Computed values

r2SCAN+rVV10 gives tetragonal Ba$_{2}$Te$_{3}$ (I4$_{1}$/amd) a reflectance at 450 nm of 17 %, a reflectance at 550 nm of 8 %, a reflectance at 633 nm of 22 % and a reflectance at 650 nm of 32 %.
r2SCAN+rVV10 predicts that monoclinic Rb$_{3}$BiSc$_{2}$Se$_{6}$ (C2/m) has an EFG tensor eigenvalue V$_{zz}$ for Bi of -7.92 ×10²¹ V/m², an asymmetry parameter of the electric field gradient at Bi of 0.09, an absolute value of eQV_zz/h at the bismuth nucleus of 80.8 MHz, a highest NQR transition frequency for Bi of 13.5 MHz, an EFG tensor eigenvalue V$_{zz}$ for Sc of 0.46 ×10²¹ V/m² and an asymmetry parameter of the electric field gradient at Sc of 0.16.
r²SCAN gives tetragonal Ba$_{2}$SrPd$_{2}$ (P4/mbm) an EFG tensor eigenvalue V$_{zz}$ for Ba of 7.53 ×10²¹ V/m², an asymmetry parameter of the electric field gradient at Ba of 0.77, an absolute value of eQV_zz/h at the barium nucleus of 43.0 MHz, a highest NQR transition frequency for Ba of 23.5 MHz, an EFG tensor eigenvalue V$_{zz}$ for Sr of 3.22 ×10²¹ V/m² and an asymmetry parameter of the electric field gradient at Sr of 0.00.
r²SCAN gives hexagonal YNiAl (P$\bar{6}$2m) a V/N of 18.1 Å3/atom.
r²SCAN predicts that Rh3Ir2Zn (P4/mmm) has a plasma energy ħω_p of 6.59 eV, an rms Fermi velocity ⟨v_F²⟩^(1/2) of 4.62 ×10⁵ m/s, a ρ$_{0λ}$ product of 5.74 ×10⁻¹⁶ Ω m², a smallest intraband plasma frequency of 5.23 eV, a Drude plasma energy (maximum over directions) of 7.17 eV and a resistivity–mean free path product along the best axis of 4.89 ×10⁻¹⁶ Ω m².
r²SCAN gives HgMnIO6 (C2) a total magnetic moment per atom of 0.00 μB per atom.
r²SCAN predicts that orthorhombic V$_{5}$WMo$_{6}$ (Immm) has a maximum ρλ over the transport axes of 8.58 ×10⁻¹⁶ Ω m².
r2SCAN with spin–orbit coupling gives triclinic C$_{3}$H$_{6}$N$_{8}$ (P$\bar{1}$) a magnitude of the valence-band spin splitting of 0.00 meV, a linear-in-k valence-band spin-splitting parameter of 0.00 eV Å, a conduction-electron spin splitting of 0.00 meV and a k-linear conduction-band spin-splitting coefficient of 0.00 eV Å.